Σ3(111) Cu grain boundary with two vacancies (large-volume site and compressed site, 3-fold supercell) by r²SCAN (CP2K, on a learned potential's structure) → GB resistance-area product (RA) 0.3673 fΩ m²
insertion reaction of AlCl with the H3Sn–NH2 σ bond by CCSD(T) (Psi4, jul-cc-pV(D+d)Z) → prereactive complex binding energy 62.50 kJ/mol, insertion TS energy relative to isolated reactants -10.74 kJ/mol, ΔEr -179.44 kJ/mol
oxygen on a -2% strained rhenium (0001) surface with a layer of platinum just beneath the top atomic layer by PET-MAD (a learned potential) → adsorption energy ΔE_O at θ = 1/4 ML -4.30 eV, adsorption energy E_ads of the O added between 1/4 and 1/2 ML -4.21 eV, adsorption energy of oxygen on increasing the coverage from 1/2 to 1 ML -3.85 eV, frequency of the oxygen vibration normal to the surface at 1/4 ML coverage 513 cm^-1
oxygen on a monolayer of V on Pt on Ti(0001) by PET-MAD (a learned potential) → adsorption energy ΔE_O at θ = 1/4 ML -7.02 eV, adsorption energy E_ads of the O added between 1/4 and 1/2 ML -6.38 eV, adsorption energy of oxygen on increasing the coverage from 1/2 to 1 ML -5.60 eV, frequency of the oxygen vibration normal to the surface at 1/4 ML coverage 395 cm^-1